compound & space group & case & functional & result \\
\hline
Cu2GeLa2Zn & No. 187 & - & r2SCAN meta-GGA & DOS near EF (about ±0.2 eV) 0.849 states/eV per atom; isotropically averaged Drude plasma energy 3.087 eV; free-carrier plasma energy in the ab plane 3.238 eV; Drude plasma frequency for light polarized along c 2.762 eV; ⟨ρλ⟩ (orientational average) 18.98 10⁻¹⁶ Ω m²; product of resistivity and electron mean free path in the ab plane 20.01 10⁻¹⁶ Ω m² \\
AlGaMn4 & No. 65 & - & PET-OMat-S (machine-learned potential) & E_form -0.2 eV/atom \\
BaTlO6I & P312 & - & DFT (PBEsol) & conduction-band effective mass 0.47 m0 \\
BeCd2Te3 & No. 156 & on the lattice of BeZn2Te3 & HSE06 hybrid DFT & calculated band gap 2.3 eV \\